crystal & case & method & remark & lg(k/s⁻¹) for the reaction starting from the adsorbed state, 250 °C \\
\hline
aminated monoclinic HfO2(001), with 3.8 bridging NH2 and 3.8 bridging OH per nm² & reaction [C4H9S]* + HfCl4 → Cl* + [C4H9S]HfCl3 at a full inhibitor layer of butanethiol (bound by BuSH + NH2* → C4H9S* + NH3; 3.8 per nm²), 1.06 nm² cell, gas at 10 Pa & transition-state theory on rev-vdW-DF2//r2SCAN+rVV10 & not checked against measurements; from a constrained structure, not a true saddle; the constraint may raise the top; the slab has a lower form; with estimated vibrations & 0.9 \\